crystal & symmetry & theory & remark & electron band mass [m₀] \\
\hline
Sc$_{2}$In$_{2}$AlN$_{5}$ & R$\bar{3}$m & optB88-vdW & - & 0.40 \\
LiTlRuH6 & P312 & DFT-PBEsol & - & 0.64 \\
MgGa2Te4 & I-4 & WC & doubtful & 0.27 \\
Sr$_{2}$CrTaO$_{6}$ & I4/m & DFT-PBEsol & not the ground state & 0.59 \\